First-principles data

## short-circuited TiN(111)/wz-Al$_{0.67}$Sc$_{0.33}$N(0001)/TiN(111) heterostructure with each electrode terminated by its Ti plane, 8 cation planes thick, ordered alloy with zigzag chains of the rarer cation, rock-salt TiN strained to fit the film, single domain, with 1/3 F added for each outermost cation at its top interface, polarized toward the top interface
RPBE on r2SCAN+rVV10 geometries results
remark: not checked against measurements; the electrode is strained by up to 5.6%; includes any change in the interface's reconstruction
energy change from the stoichiometric interface (relative to F2 at 0 K, uncorrected): -3.68 eV per F added